First-principles data

Q: What does the study of doping limits (r²SCAN+rVV10, against HSE06's band edges) give for Th2CBr3 (C2/m, No. 12)?
A: The Fermi-level limit for hole doping, measured upward from the top of the valence band is -0.60 eV.

Task: estimate the the study of doping limits (r²SCAN, against HSE06's band edges) result for Cd5TeS4 (I-4, No. 82).
Answer: Fermi-level limit for hole doping, measured upward from the top of the valence band 0.06 eV, n-type pinning energy below the CBM -0.82 eV and larger of the doping-limit offsets EC − E_lim(n) and E_lim(p) − EV 0.06 eV